DFT results

## FeMn3Co2Pt4 [Amm2]
PBEsol results
remark: not the ground state
mean interatomic distance between manganese and its 12 nearest neighbouring atoms: 2.689 angstrom